Computed values

| compound | case | method | length of the new As-Si bond in the product [angstrom] |
|---|---|---|---|
| Si(110), with one H on each top Si atom | reaction Si-H* + AsH3 → Si-AsH2* + H2, 1.25 nm² cell | r²SCAN+rVV10 | 2.40 |